1. ScCu3Si2 (Immm): r²SCAN average net Bader charge per Sc atom 1.56 e, average net Bader charge per Cu atom -0.27 e, average net Bader charge per Si atom -0.38 e
2. strontium tin telluride (SrSn$_3$Te$_4$) (Cmmm): r²SCAN+rVV10 elastic tensor component C$_{11}$ 79.1 GPa, elastic tensor component C$_{12}$ 6.4 GPa, elastic tensor component C$_{13}$ 46.3 GPa, elastic tensor component C$_{22}$ 118 GPa, elastic tensor component C$_{23}$ 5.7 GPa, elastic tensor component C$_{33}$ 76.9 GPa